DFT results

HSE06 gives BaScAlO4 (Imma, #74) a calculated band gap of 3.98 eV.

WC predicts that ordered Ta0.1Nb0.9 (P4/mmm, #123) has a calculated band gap of 0.00 eV.

BEEF-vdW gives CO (Pnma, #62) a calculated band gap of 5.80 eV.

HSE06 gives TaNiB (Cmcm, #63) a calculated band gap of 0.00 eV.

HSE06 predicts that Ca2Al3GaSe8 (Pm) has a calculated band gap of 3.52 eV.

MS-PBEl gives ordered Ga0.25In0.5Al0.25N (I4/mmm, #139) a calculated band gap of 0.00 eV.

r2SCAN+rVV10 predicts that CrMn2I6 (C2/m, #12) (+1% (001) biaxial strain, out-of-plane dimension fixed) has a calculated band gap of 0.43 eV.

LAK gives Sr2LuFeO6 (Fm-3m, #225) a calculated band gap of 0.89 eV.